{"compound": "diamond cubic silicon", "system": "nickel interstitial neighboring substitutional selenium, spin state with total moment 0 μB for defect charge +2 and 1 μB for defect charge +1", "method": "HSE", "remark": "such values missed their lab check", "relaxation energy (charge +2, from the geometry of charge +1) [eV]": 0.06, "Huang Rhys factor (charge +2, from the geometry of charge +1)": 3.0, "effective phonon energy (charge +2, along the +2/+1 configuration coordinate) [meV]": 19, "relaxation energy (charge +1, from the geometry of charge +2) [eV]": 0.05, "Huang Rhys factor (charge +1, from the geometry of charge +2)": 3.3, "effective phonon energy (charge +1, along the +2/+1 configuration coordinate) [meV]": 16}
{"compound": "adsorbed CF3C(O)CHC(CF)O → adsorbed CF2C(O)CHC(CF)O + adsorbed F on η2-CuAl(001) with Al/Cu termination, lattice axes labelled so that b < c < a", "method": "rev-vdW-DF2", "C-F distance in the transition state (breaking bond) [Å]": 1.58, "magnitude of the transition state's imaginary frequency (rigid slab) [cm-1]": 152, "net Bader charge on the adsorbate in the transition state [e]": -2.54, "zero-point correction to the forward barrier [eV]": -0.03}